Within r2SCAN+rVV10 with its own Born charges and ε∞, rutile TiO2 with 2 Ga for Ti and 1 O vacancy in 8 formula units (lowest arrangement found, (001) film at 0% biaxial strain, space group Cm, the ideal rutile cell's axes a ≤ b, single domain at 0 K and fixed strain) (remark: this method missed its lab check; functionals disagree on whether it's polar; undoped rutile TiO2 comes out much too soft) is found to have a static permittivity along a of 283, a static permittivity along b of 283 and a static permittivity along c of 52.0.

Within rev-vdW-DF2, substitutional C at a site 3.8 Å below the Ir(100) surface (C does not stay on-site when relaxed) (remark: the real surface reconstructs, unlike this one) is found to have a height of C above the clean surface's top atoms of -3.73 Å, a displacement of C from the lattice site of 1.89 Å, a distance from C to the nearest Ir of 2.02 Å, a Bader charge of C of -0.51 e and a largest displacement of a host atom of 0.12 Å.

the transition state of the gas-phase ligand exchange WF6 + Al(N(CH3)2)3 → W(N(CH3)2)F5 + Al(N(CH3)2)2F (reaction step 2 of 2 on the singlet potential energy surface) was studied in ωB97X-D3(BJ), where its W-F distance (bond that the reaction breaks) equals 2.20 Å, its W-F Mayer bond order (bond that the reaction breaks) equals 0.40, its Al-N distance (bond that the reaction breaks) equals 1.94 Å, its Al-N Mayer bond order (bond that the reaction breaks) equals 0.56, its W-N distance (bond that the reaction forms) equals 2.16 Å and its W-N Mayer bond order (bond that the reaction forms) equals 0.79.

Within transition-state theory on HSE06-D3(BJ)//r2SCAN+rVV10, the reaction O-[C4H12NSi]* + HfCl4 → O-HfCl3* + [C4H12NSi]Cl at a full inhibitor layer of bis(dimethylamino)dimethylsilane (bound by SiMe2(NMe2)2 + H* → SiC4H12N* + C2H7N; 0.7 per nm²) on methylated a-SiO2 slab modeling SiOCH, bearing 2.8 Si-CH3 groups and 1.4 OH groups per nm² (1.45 nm² surface unit cell, gas-phase pressure of 10 Pa) (remark: not checked against measurements; one patch of a glass that a learned potential made; the slab may have a lower form; with estimated vibrations) is found to have a log10 of the rate constant of the reaction from the adsorbed state in s⁻¹ (250 °C) of -5.9.

Within r2SCAN+rVV10, P42/nmc-phase ZrO2 whose cation sites are 18.8% Yb and whose O sites are 4.69% vacant, the vacancies compensating the dopant (zero stress, one Zr26Yb6O61 special quasirandom structure (SQS)) (remark: nearer to cubic than to tetragonal) is found to have a density of 6.746 g/cm³ and an effective polar phonon frequency of 248 cm-1.

Within LAK on r2SCAN geometries, an O atom (bonded to 2 In and 1 Ga; 2.57 Å from the defect) at an O vacancy holding one H (charge -1; as H on metal; the missing O was bonded to 2 In and 1 Ga; nearest metals Ga at 1.7 Å, In at 2.6 Å, Ga at 3.2 Å, Zn at 3.3 Å and In at 3.5 Å) in InGaZnO4 in a low-density amorphous state at 4.75 g/cm³ (remark: such values missed their lab check; a learned potential made the glass; it may ionize in a larger cell; metals trap two of the electrons, and in HSE06 such forms are almost never as stable as charge +1) is found to have a quadrupole coupling C_Q of ¹⁷O of 4.75 MHz.

the product complex of the gas-phase reaction HfCpCl3 + Si(CH3)(OSiH3)3 → Hf(CH3)Cl3 + Si(OSiH3)3(cyclo[CHCHCHCHCH]) (singlet; second reactant: a molecular model of a methyl; surface modeled: a low-k organosilicate) was studied in ωB97X-D3(BJ), where its entropy at 298 K and 1 bar relative to the separated reactants equals -211.7 J/(mol K), its Hf-O distance (shorter additional bond between the two reactants) equals 2.34 Å, its Hf-O Mayer bond order (shorter additional bond between the two reactants) equals 0.28, its Hf-O distance (longer additional bond between the two reactants) equals 2.41 Å, its Hf-O Mayer bond order (longer additional bond between the two reactants) equals 0.25 and its total Hirshfeld charge on the first reactant's atoms equals -0.03 e.

D023-ZrGa3 (geometry optimized at the r²SCAN level) was studied in DFT (r2SCAN), where its product ρλ of resistivity and mean free path (constant mean free path, along a) equals 15.1 ×10⁻¹⁶ Ω m², its product ρλ of resistivity and mean free path (constant mean free path, along c) equals 32.0 ×10⁻¹⁶ Ω m² and its product ρλ of resistivity and mean free path (constant mean free path, from the conductivity's mean over directions) equals 18.4 ×10⁻¹⁶ Ω m².

δ-NbNi3 (at the r2SCAN equilibrium geometry, lattice constants ordered a < c < b) was studied in LAK, where its ballistic conductance per area (across the (001) plane) equals 0.348 ×10¹⁵ S/m², its ballistic conductance per area (across the (100) plane) equals 0.604 ×10¹⁵ S/m², its ballistic conductance per area (across the (010) plane) equals 0.656 ×10¹⁵ S/m², its ballistic conductance per area (across the (110) plane) equals 0.597 ×10¹⁵ S/m², its ballistic conductance per area (across the (101) plane) equals 0.528 ×10¹⁵ S/m² and its ballistic conductance per area (across the (011) plane) equals 0.525 ×10¹⁵ S/m².

gaseous MoS (name: molybdenum monosulfide) was studied in ωB97M-V without VV10//ωB97X-D3(BJ), where its dipole moment equals 4.69 D.

gaseous TeF4 (name: tellurium tetrafluoride) was studied in ωB97X-D3(BJ), where its zero-point energy equals 0.239 eV, its lowest harmonic wavenumber equals 125 cm-1 and its highest harmonic wavenumber equals 714 cm-1.

Within ωB97M-V//ωB97X-D3(BJ), the gas-phase dissociative ionization e⁻ + MoOCl(NEtMe) → MoO(NEtMe) + Cl⁺ + 2 e⁻ (remark: not checked against measurements; a ground state's spin is unsure) is found to have a thermochemical threshold energy at 0 K of 17.46 eV.

Within hybrid DFT (HSE06), Al_Ti-N_O in anatase titanium dioxide (ground-state structure at each charge state q) (remark: an unsure charge correction; the pair may not be bound; the supercell may bias an open shell's anisotropy; not checked against measurements) is found to have a transition level above the valence band top at a hydrostatic volume change of +1.5% (+1/-2) of 2.469 eV and a transition level above the valence band top at +1% strain under uniaxial stress along [100] in the most favourable orientation (+1/-2) of 2.413 eV.

molybdenum ad-atom on a single freestanding sheet of 2H-phase MoTe2 was studied in r2SCAN+rVV10 (remark: the same atoms are lower as another defect; such values missed their lab check), where its transition level above valence band (+1/0) equals 0.57 eV, its transition level below conduction band (+1/0) equals 0.60 eV, its transition level relative to the vacuum level (+1/0) equals -4.51 eV, its transition level above valence band (0/-1) equals 1.42 eV, its transition level below conduction band (0/-1) equals -0.24 eV and its transition level relative to the vacuum level (0/-1) equals -3.66 eV.

Within ωB97M-V//ωB97X-D3(BJ), the gas-phase dissociative ionization e⁻ + SnH3Me → SnH3⁺ + CH3 + 2 e⁻ (remark: not checked against measurements) is found to have a thermochemical threshold energy at 0 K of 10.48 eV.

a two-atom system of uncharged Sc and Rb in free space (state: lowest found, energy reference: free atoms) was studied in scalar-relativistic Hartree-Fock (remark: not checked against measurements), where its interaction energy (0.25 Å apart) equals 8368.1 eV, its interaction energy (0.3 Å apart) equals 5491.2 eV, its interaction energy (0.35 Å apart) equals 3827.4 eV, its interaction energy (0.4 Å apart) equals 2666.3 eV, its interaction energy (0.45 Å apart) equals 1881.7 eV and its interaction energy (0.5 Å apart) equals 1372.5 eV.

A C atom (bonded to 3 Si at 1.78 to 1.81 Å; 1.9 Å from the defect's centre; 1.2 Å into the 4H-SiC from the interface) at interstitial H (charge -1; 0.6 Å into the amorphous SiO2 from the interface) in a stack of SiO2 on 4H-SiC(1-100) was studied in PBEsol ΔSCF on HSE06 geometries (remark: atoms' shifts narrowly missed their lab check; one small model of the interface; the H stays a proton, with its electrons on the stack's own atoms), where its core-level C 1s binding-energy shift (relative to the same atom without the defect) equals -3.32 eV, its initial-state part of the C 1s shift (relative to the same atom without the defect) equals -3.03 eV and its final-state (screening) part of the C 1s shift (relative to the same atom without the defect) equals -0.29 eV.

the transition state of the gas-phase insertion Si(CH3)3(N(CH3)2) + SiF2 → CH3N(CH3)Si(CH3)2SiF2CH3 (reaction path with spin multiplicity 1) was studied in ωB97X-D3(BJ), where its Si-C distance (breaking bond) equals 2.28 Å, its Si-C Mayer bond order (breaking bond) equals 0.46, its Si-Si distance (forming bond) equals 2.41 Å, its Si-Si Mayer bond order (forming bond) equals 0.80, its Si-C distance (forming bond) equals 2.10 Å and its Si-C Mayer bond order (forming bond) equals 0.68.

Within LAK on r2SCAN geometries, an H atom (of a hydroxyl; nearest O at 0.972 and 2.25 Å; its O has Zn at 2.02 Å (which has 4 O), Zn at 2.04 Å (4 O), Zn at 2.20 Å (5 O)) at interstitial H (charge +1; as a hydroxyl; nearest metals Zn at 2.4 Å, Zn at 2.4 Å, Zn at 2.6 Å, Zn at 2.7 Å and Zn at 2.7 Å) in amorphous In-Zn oxide (In:Zn = 1:5) (remark: such values missed their lab check, which had only other elements; a learned potential made the glass) is found to have a quadrupole coupling C_Q of ²H of 0.279 MHz and a field-gradient asymmetry η of 0.04.

N2 adsorbed on the Ru(10-11) surface was studied in detailed balance with unit sticking on rev-vdW-DF2 (remark: this method missed its lab check on binding energies), where its log10 of the desorption rate constant in s⁻¹ (200 °C) equals 6.9, its log10 of the desorption rate constant in s⁻¹ (300 °C) equals 8.6 and its log10 of the desorption rate constant in s⁻¹ (400 °C) equals 9.7.

Within DLPNO-CCSD(T)/CBS//B3LYP-D4 plus ωB97M-V/SMD solvation with no outer waters, the aqueous half-reaction [SnF3(OH)3]²⁻ + 2 H⁺ + 2 e⁻ ⇌ [SnF3(OH)]²⁻ + 2 H2O (remark: the same calculation in ωB97M-V/SMD missed its lab check; the method's mean absolute error on like measurements is 0.29 V) is found to have a standard reduction potential vs SHE of -0.16 V.

Within HSE06 (relaxed in HSE06), substitutional F on the O site in amorphous In-Zn-O (In:Zn = 1:3) (former O site (originally 3 × In at 2.08/2.11/2.35 Å, 1 × Zn at 2.15 Å)) (remark: a learned potential made the glass; not checked against measurements; one site in one model) is found to have a reaction energy of filling the O vacancy (negative if favourable) (from ½F2, charge 0 when empty and +1 when filled, Fermi level at the conduction band minimum) of -3.96 eV and a reaction energy of filling the O vacancy (negative if favourable) (from ½F2, charge +2 when empty and +1 when filled, Fermi level at the conduction band minimum) of -3.47 eV.

Within r2SCAN + Boltzmann transport with a constant mean free path, LaIrIn2 in No. 63 (at the r2SCAN equilibrium geometry, lattice constants ordered a < c < b) (remark: not checked against measurements) is found to have a transverse orbital magnetoresistance Δρ/ρ (averaged over three axes, with field times mean free path at 100 T nm) of 1.5 %, a transverse orbital magnetoresistance Δρ/ρ (averaged over three axes, with field times mean free path at 1000 T nm) of 40 %, a longitudinal orbital magnetoresistance Δρ/ρ (averaged over three axes, with field times mean free path at 100 T nm) of 0.57 % and a longitudinal orbital magnetoresistance Δρ/ρ (averaged over three axes, with field times mean free path at 1000 T nm) of 16 %.

Within DFT (LDA), tetragonal (P42/nmc) ZrO2 with Si on 6.25% of the cation sites (clamped to the polar phase's (001) plane at +1% biaxial strain, in its own lowest orientation, one quasi-random Zr30Si2O64 cell) (remark: the same calculation in r2SCAN+rVV10 missed its lab check; the tetragonal cell is distorted, and is tetragonal only on average) is found to have a mean static permittivity (at fixed strain) of 35.4, a static permittivity normal to the film (at fixed strain, with its fourfold axis in the film's plane) of 42.5, a lowest principal static permittivity (at fixed strain) of 20.4, a middle principal static permittivity (at fixed strain) of 30.6 and a highest principal static permittivity (at fixed strain) of 55.1.